Crystal; System; Theory; Resistivity ρ at 300 K [μΩ·cm]
B11 TiAg; (001) in-plane biaxial strain of -1.5%; PBEsol; 15.3